Calculated properties

Crystal; Space group; Case; Functional; Remark; Result
Mg-Pt-Al compound MgPt₂Al; I4/mmm; (100)-oriented surface, slab thickness = 4.1 Å; r²SCAN; -; surface energy per unit area 1.45 J/m^2
Cu₄Cd₂TiSnSe₄Te₄; Amm2; -; PET-OMat-S (machine-learned potential); -; "Hill shear modulus 16.15 GPa; modulus of elasticity (Hill average) 43.72 GPa; maximum phonon frequency at Γ (simulation cell) 294.6 cm⁻¹; mixing energy relative to Cu₂CdSnSe₂Te₂ and Cu₂CdTiSe₂Te₂ in the Fmm2 structure 1.713 meV atom⁻¹; Poisson's ratio νH in the Hill approximation 0.353; polycrystalline longitudinal sound velocity 3.567 km/s"
ordered Sn₀.₅Ge₀.₅S₀.₅Se₁.₅; P3m1; neutral antisite Ge on the Sn sublattice (GeSn) (next to 3 S and 3 Se), 36-atom host supercell, chemical potentials taken from the elemental phases; LDA; doubtful: it includes the strain energy of another functional's geometry; E_f 0.67 eV
La₈As₃PSe₄; R3̄m; neutral interstitial H atom (Hᵢ), 32-atom host supercell, chemical potentials taken from the elemental phases; HSE06; doubtful: it includes the strain energy of another functional's geometry; E_f 0.03 eV
MnIr4; I4/m; (001) surface, 3.8 Å film; HSE06; "not the ground state; doubtful"; "DOS near EF (about ±0.2 eV) 0.829 states/eV per atom; degree of spin polarisation around EF 6.89 %"
CdGa₂GeO₆ (001) surface; C2/c; slab thickness = 10.5 Å; HSE06; -; ionization potential 8.02 eV
Ti2V2C3; C2/m; (001) surface, 14.8 Å film; r²SCAN; doubtful: the cells may be in different spin or electronic states, so their differences needn't come from the stated change; DOS near EF (about ±0.2 eV) 0.418 states/eV per atom
Ge₆SSeTe₄; Pm; neutral antisite Se on the Ge sublattice (SeGe) (next to 1 S), 24-atom host supercell, chemical potentials taken from the elemental phases; PBEsol; -; E_f 0.80 eV
cadmium indium oxide CdIn₂O₄; I4₁/amd; -; HSE06; -; "calculated max. energy gap near EF 2.547 eV; calculated gap between the highest occupied and lowest unoccupied levels 2.547 eV"
rhodium bromide RhBr₃; C2/m; two-dimensional structure, N = 2 layers; HISS; doubtful; CBM effective mass 3.89 m₀
La₂Zr₂O₇ pyrochlore; -; Eu substitutional on La (EuLa), substituted fraction x = 1/8; r²SCAN; -; energy of substitution 1.59 eV
YCo3Ga2; P6/mmm; neutral Ga interstitial, 36-atom cell; HSE06; doubtful; "degree of spin polarisation around EF 31.48 %; net μ_spin per cell 25.43 μ_B; highest spin moment of any atom 1.807 μ_B"
La3Al2O7; I4/mmm; Pb substituting for Al, 1 in 8; HSE06; -; DOS near EF (about ±0.4 eV) 0.058 states/eV per atom
nickel silicide Ni₅Si; Pmmn; neutral missing Ni atom (VNi) (site 2 of 3), nickel-rich, 24 atoms/cell; MACE-MPA-0 (machine-learned potential); -; E_f 1.21 eV
CsCl-type ScPt (110) surface; -; slab thickness = 13.8 Å; HSE06; doubtful: it includes the strain energy of another functional's geometry; surface energy per unit area 1.32 J/m^2
YAg2Al2; P4/nmm; (110) surface, 8.5 Å film; PBEsol; -; surface energy per unit area 1.36 J/m^2
Sr-Au-Bi compound Sr₂Au₃Bi; Fmmm; neutral missing Au atom (VAu) (site 2 of 2), 36-atom simulation cell; PBEsol; -; DOS near EF (about ±0.4 eV) 0.313 states/eV per atom
CoNi; P-6m2; (11-20) surface, 7.4 Å film; PBEsol+DMFT; -; "largest long-lived d-shell local moment in the paramagnetic state 1.686 μ_B; instantaneous d-shell moment (maximum over sites) 1.899 μ_B"
LuLi5; C2/m; -; HSE06; -; average volume per atom 22.1 Å^3/atom
Ti-Nb-Mn-Ru compound TiNbMnRu; P4mm; (110)-oriented surface, slab thickness = 6.4 Å; r2SCAN+rVV10; doubtful; work function Φ 4.48 eV
Ag-Al compound Ag₅Al; -; (101̄0)-oriented slab, ~9 Å slab cut parallel to {11-20} of the hexagonal parent structure, with Cu occupying the outermost Ag sites; vdW-DF-C09; -; calculated bandgap 0.00 eV
palladium zinc boride Pd₆Zn₂B; Fm3̄m; (111)-oriented surface, slab thickness = 18.3 Å; r²SCAN; -; "mean nearest-neighbour distance 2.200 Å; separation of the film's two opposite outermost atomic planes 16.09 Å; shortest nearest-neighbor distance 2.027 Å"
Hf-Ru-Zn compound Hf₄RuZn₃; P4/mmm; -; PET-OMAD-S (machine-learned potential); -; formation energy -0.34 eV atom⁻¹
GeAsSe; -; P substitutional on As (PAs) in a sheet, substituted fraction x = 1/12; HISS; -; ionization potential 5.70 eV
SnI₂O₆F₂; -; Cl substitutional on O (ClO) (site 1 of 3) in a sheet, substituted fraction x = 1/18; r2SCAN+rVV10; -; calculated gap between the highest occupied and lowest unoccupied levels 1.017 eV
molybdenum copper selenide MoCu₃Se₄; P4̄3m; neutral antisite Se on the Mo sublattice (SeMo), 32-atom host supercell, chemical potentials taken from the elemental phases; optB88-vdW; doubtful: it includes the strain energy of another functional's geometry; E_f 1.83 eV
SrAuSbTe₃ (010) surface; P2₁/m; slab thickness = 6.6 Å; r²SCAN; -; ionization potential 4.61 eV
Ru-Rh compound Ru₄Rh₅; I4/mmm; (110)-oriented surface, slab thickness = 11.3 Å; vdW-DF3-opt1; -; work function Φ 5.38 eV
ordered In₀.₅Ga₀.₅SeTe; P1; -; PET-MAD-S 1.6+D3(BJ) (machine-learned potential); -; "Hill shear modulus 15.40 GPa; modulus of elasticity (Hill average) 39.67 GPa; maximum phonon frequency at Γ (simulation cell) 244.7 cm⁻¹; Poisson's ratio νH in the Hill approximation 0.288; polycrystalline longitudinal sound velocity 3.005 km/s; transverse sound velocity vt of the polycrystalline aggregate 1.639 km/s"
Sr₂HgAsSb; Cmc2₁; -; r2SCAN+D3(BJ); doubtful: the gap is so narrow that the bands may be inverted; CBM effective mass 0.07 m₀
B₄NP₂As; Cm; -; r²SCAN; -; calculated bandgap 0.00 eV
Li-Y compound LiY; Cmmm; -; RPA@r2SCAN; doubtful: it includes the strain energy of another functional's geometry; enthalpy of mixing ΔH_mix with respect to pure P63/mmc lithium and P63/mmc yttrium 135.0 meV atom⁻¹